Calculated properties

TaMoS4 in P-6m2, hexagonal, point defect Ta_Mo×, supercell size: 24 atoms / r²SCAN+D3(BJ) / mean outward shift of the defect site's first shell of neighbours: 0.023 Å / largest shift of a host atom: 0.025 Å
Zn3SSeTe in Imm2, orthorhombic, point defect Va_S×, supercell size: 30 atoms / PBEsol / mean outward shift of the defect site's first shell of neighbours: -0.184 Å / largest shift of a host atom: 1.284 Å
In3AlN3As in Pm, monoclinic, point defect Va_In× (site 3 of 3), supercell size: 32 atoms / r2SCAN / mean outward shift of the defect site's first shell of neighbours: 0.221 Å / largest shift of a host atom: 0.597 Å
Mg3Cd2Zn3O8 in Pm, neutral O vacancy (site 5 of 8), 32-atom cell / r2SCAN / mean outward shift of the defect site's first shell of neighbours: -0.093 Å / largest shift of a host atom: 0.388 Å
Pt4Ag5 in I4/mmm, neutral Pt vacancy, 27-atom cell / r2SCAN / mean outward shift of the defect site's first shell of neighbours: -0.036 Å / largest shift of a host atom: 0.183 Å
InB5N4As2 in Cm, monoclinic, point defect Va_B× (site 2 of 5), supercell size: 36 atoms / r2SCAN (remark: doubtful: the result may have an error that comes from the set-up or the analysis) / mean outward shift of the defect site's first shell of neighbours: 0.489 Å
MoFeGa in P-62m, hexagonal, point defect Va_Fe× (next to 2 Fe, 6 Ga and 3 Mo), supercell size: 27 atoms / PBEsol / mean outward shift of the defect site's first shell of neighbours: -0.037 Å / largest shift of a host atom: 0.192 Å
YAgAl2 in C2/m, neutral Y vacancy (20-fold site), 36-atom cell / r2SCAN / mean outward shift of the defect site's first shell of neighbours: -0.030 Å / largest shift of a host atom: 0.186 Å
CrHfCN in P3m1, neutral Hf vacancy (next to 3 C and 3 N), 48-atom cell / r2SCAN / mean outward shift of the defect site's first shell of neighbours: 0.119 Å / largest shift of a host atom: 0.148 Å
Nb2VPd9 in P4/mmm, tetragonal, neutral vanadium on the Nb site, supercell size: 24 atoms / r2SCAN / mean outward shift of the defect site's first shell of neighbours: 0.008 Å / largest shift of a host atom: 0.074 Å
InAl5As6 in P1, triclinic, point defect Va_Al× (site 3 of 3), supercell size: 36 atoms / r2SCAN / mean outward shift of the defect site's first shell of neighbours: -0.173 Å / largest shift of a host atom: 0.320 Å
ZrPt6Zn5 in C2/m, monoclinic, point defect Va_Zn× (site 3 of 3), supercell size: 36 atoms / r2SCAN / mean outward shift of the defect site's first shell of neighbours: -0.033 Å / largest shift of a host atom: 0.128 Å
ordered Mg0.5Zn0.5Sc in P4/mmm, tetragonal, point defect Va_Mg×, supercell size: 32 atoms / r2SCAN / mean outward shift of the defect site's first shell of neighbours: -0.005 Å / largest shift of a host atom: 0.118 Å
MgCdZn2Te4 in I-4, tetragonal, point defect Cd_Zn× (site 1 of 2), supercell size: 40 atoms / r2SCAN / mean outward shift of the defect site's first shell of neighbours: 0.154 Å / largest shift of a host atom: 0.155 Å
Sr2CuF6 in Cmce, orthorhombic, point defect Va_Cu×, supercell size: 36 atoms / PBEsol / mean outward shift of the defect site's first shell of neighbours: 0.308 Å / largest shift of a host atom: 1.610 Å
ScCo4Zn in F-43m, cubic, point defect Co_Zn×, supercell size: 24 atoms / r2SCAN / mean outward shift of the defect site's first shell of neighbours: -0.013 Å / largest shift of a host atom: 0.034 Å
Rb2SiAs2 in Ibam, orthorhombic, point defect Va_Si×, supercell size: 30 atoms / HSE06 / mean outward shift of the defect site's first shell of neighbours: -0.323 Å / largest shift of a host atom: 0.495 Å
Mg4Sn3Ge3O16 in P3m1, trigonal, point defect Va_O× (next to 2 Ge and 1 Mg), supercell size: 26 atoms / r2SCAN / mean outward shift of the defect site's first shell of neighbours: 0.077 Å / largest shift of a host atom: 0.352 Å
InAl5N3As3 in Cm, monoclinic, point defect Va_N× (next to 4 Al), supercell size: 36 atoms / r2SCAN / mean outward shift of the defect site's first shell of neighbours: 0.373 Å / largest shift of a host atom: 1.409 Å
CuZn2GaSe4 in R3m, neutral Cu vacancy, 32-atom cell / PBEsol / mean outward shift of the defect site's first shell of neighbours: -0.068 Å / largest shift of a host atom: 0.124 Å
Cd2HgZn2Te5 in Cm, monoclinic, point defect Va_Cd× (site 2 of 2), supercell size: 30 atoms / r2SCAN / mean outward shift of the defect site's first shell of neighbours: -0.276 Å / largest shift of a host atom: 0.290 Å
BaAlGeF in P4/nmm, tetragonal, point defect Va_F×, supercell size: 32 atoms / r2SCAN / mean outward shift of the defect site's first shell of neighbours: 0.173 Å / largest shift of a host atom: 0.192 Å
Nb5GaSn2 in C2/c, monoclinic, point defect Sn_Ga×, supercell size: 32 atoms / PBEsol / mean outward shift of the defect site's first shell of neighbours: 0.079 Å / largest shift of a host atom: 0.088 Å
NaTlS3 in Cm, monoclinic, point defect Va_Tl×, supercell size: 30 atoms / PBEsol / mean outward shift of the defect site's first shell of neighbours: 0.127 Å / largest shift of a host atom: 0.396 Å
Zr2MnZn in P4/mmm, tetragonal, point defect Mn_Zn×, supercell size: 32 atoms / r2SCAN / mean outward shift of the defect site's first shell of neighbours: -0.059 Å / largest shift of a host atom: 0.061 Å
ZrNi5Zn7 in C2, monoclinic, point defect Va_Zn× (next to 4 Ni, 9 Zn and 1 Zr), supercell size: 26 atoms / r2SCAN / mean outward shift of the defect site's first shell of neighbours: -0.009 Å / largest shift of a host atom: 0.212 Å
Sr2Au2PAs in P-6m2, hexagonal, point defect P_As×, supercell size: 24 atoms / r2SCAN / mean outward shift of the defect site's first shell of neighbours: -0.098 Å / largest shift of a host atom: 0.098 Å
BeCdHgS3 in P3m1, trigonal, point defect S_Hg×, supercell size: 24 atoms / r2SCAN / mean outward shift of the defect site's first shell of neighbours: -0.050 Å / largest shift of a host atom: 0.362 Å
Cu2TeBr6 in R-3, rhombohedral, point defect Va_Cu×, supercell size: 36 atoms / r²SCAN+D3(BJ) / mean outward shift of the defect site's first shell of neighbours: -0.009 Å / largest shift of a host atom: 0.118 Å
LiPdH in P4/mmm, neutral H vacancy, 48-atom cell / r2SCAN / mean outward shift of the defect site's first shell of neighbours: -0.017 Å / largest shift of a host atom: 0.170 Å
MgPd2Ga in P4/mmm, tetragonal, point defect Ga_Pd×, supercell size: 32 atoms / r2SCAN / mean outward shift of the defect site's first shell of neighbours: 0.022 Å / largest shift of a host atom: 0.085 Å
TaMo2CN2 in P-6m2, hexagonal, point defect Va_N×, supercell size: 24 atoms / r2SCAN / mean outward shift of the defect site's first shell of neighbours: 0.007 Å / largest shift of a host atom: 0.066 Å